[r2SCAN with half a core hole] low-density amorphous InGaZnO4 (5.53 g/cm³), O atom (neighbours In at 2.04 Å (which has 4 O), In at 2.13 Å (5 O), In at 2.16 Å (6 O)), quenched structure 7, no defects, broadening of 1 eV, energy axis shifted so the ZnO peak matches experiment (remark: such values missed their lab check; a learned potential made the glass): location of the 5th of 6 maxima in the O K-edge absorption cross-section = 543.1 eV, location of the 6th of 6 maxima in the O K-edge absorption cross-section = 546.2 eV